## ScBr2Cl (space group P1)
rVV10 results
calculated VBM–CBM gap: 2.78 eV